Compound  Symmetry  Case  Theory  Relative volume change [%]
Ga₂TeSe  P3m1  under 2 GPa  r²SCAN+D3(BJ)  -5.925